PET-OMAD-S+D3(BJ) (machine-learned potential) run on Al6As5Sb (C222), at 2 GPa finished: mean lattice thermal conductivity at 300 K = 30.57 W/(m K), mean lattice thermal conductivity at 300 K with a single isotope of each element = 30.81 W/(m K)
PET-OMat-S (machine-learned potential) run on Ba3Bi2 intermetallic (P-3m1, #164) finished: mean lattice thermal conductivity at 300 K = 0.522 W/(m K), lattice thermal conductivity across the c axis at 300 K = 0.510 W/(m K), lattice thermal conductivity along the c axis at 300 K = 0.547 W/(m K), mean lattice thermal conductivity at 300 K with a single isotope of each element = 0.522 W/(m K)